## SrScAs [P4/nmm]
r2SCAN results
remark: doubtful
phonon contribution to the basal-plane electrical resistivity at 300 K: 80.65 uOhm cm
phonon resistivity ρ$_{ph}$ parallel to c at T = 300 K: 60.39 uOhm cm
EPC constant λ: 0.256
electron mean free path (EMFP) at 300 K: 5.711 nm

## tetragonal SrAg$_5$Cd [I$\bar{4}$m2, #119]
r2SCAN results
phonon contribution to the basal-plane electrical resistivity at 300 K: 10.76 uOhm cm
phonon resistivity ρ$_{ph}$ parallel to c at T = 300 K: 14.22 uOhm cm
EPC constant λ: 0.301
electron mean free path (EMFP) at 300 K: 14.60 nm

## Zr3PtGa5 [P-62m]
r2SCAN results
phonon contribution to the basal-plane electrical resistivity at 300 K: 144.5 uOhm cm
phonon resistivity ρ$_{ph}$ parallel to c at T = 300 K: 102.1 uOhm cm
EPC constant λ: 0.913
electron mean free path (EMFP) at 300 K: 2.017 nm

## rhombohedral IrPd [R$\bar{3}$m, #166]
r2SCAN results
phonon contribution to the basal-plane electrical resistivity at 300 K: 10.75 uOhm cm
phonon resistivity ρ$_{ph}$ parallel to c at T = 300 K: 8.233 uOhm cm
EPC constant λ: 0.495
electron mean free path (EMFP) at 300 K: 5.262 nm

## Cu6InSn [P-6m2], on the lattice of Ni6InSn
r2SCAN results
phonon contribution to the basal-plane electrical resistivity at 300 K: 5.077 uOhm cm
phonon resistivity ρ$_{ph}$ parallel to c at T = 300 K: 3.761 uOhm cm
EPC constant λ: 0.237
electron mean free path (EMFP) at 300 K: 19.58 nm

## W3Cu2Al3 [P3m1]
r2SCAN results
phonon contribution to the basal-plane electrical resistivity at 300 K: 63.11 uOhm cm
phonon resistivity ρ$_{ph}$ parallel to c at T = 300 K: 196.7 uOhm cm
EPC constant λ: 0.679
electron mean free path (EMFP) at 300 K: 2.533 nm

## CoGa2 [P4/mmm]
r2SCAN results
phonon contribution to the basal-plane electrical resistivity at 300 K: 7.732 uOhm cm
phonon resistivity ρ$_{ph}$ parallel to c at T = 300 K: 16.23 uOhm cm
EPC constant λ: 0.360
electron mean free path (EMFP) at 300 K: 12.45 nm

## tetragonal La$_2$MgO$_2$ [I4/mmm, #139]
PBEsol results
remark: doubtful
phonon contribution to the basal-plane electrical resistivity at 300 K: 82.01 uOhm cm
electron mean free path (EMFP) at 300 K: 3.189 nm

## SrMg2Si2 [I4/mmm], on the lattice of BaMg2Si2
r2SCAN results
phonon contribution to the basal-plane electrical resistivity at 300 K: 65.16 uOhm cm
phonon resistivity ρ$_{ph}$ parallel to c at T = 300 K: 50.60 uOhm cm
EPC constant λ: 0.356
electron mean free path (EMFP) at 300 K: 8.395 nm

## tetragonal Ti$_2$LiSb$_3$ [P$\bar{4}$m2, #115], lattice fixed to that of Ti$_2$ZnSb$_3$
r2SCAN results
phonon contribution to the basal-plane electrical resistivity at 300 K: 82.31 uOhm cm
phonon resistivity ρ$_{ph}$ parallel to c at T = 300 K: 185.6 uOhm cm
EPC constant λ: 0.439
electron mean free path (EMFP) at 300 K: 2.969 nm

## CaScCu2Si2 [P-3m1], on the lattice of CaScCu2Ga2
PBEsol results
phonon contribution to the basal-plane electrical resistivity at 300 K: 18.30 uOhm cm
phonon resistivity ρ$_{ph}$ parallel to c at T = 300 K: 67.84 uOhm cm
EPC constant λ: 0.234
electron mean free path (EMFP) at 300 K: 11.07 nm

## rhombohedral Hf$_2$SnN [R3m, #160]
r2SCAN results
phonon contribution to the basal-plane electrical resistivity at 300 K: 13.99 uOhm cm
phonon resistivity ρ$_{ph}$ parallel to c at T = 300 K: 49.75 uOhm cm
EPC constant λ: 0.476
electron mean free path (EMFP) at 300 K: 7.249 nm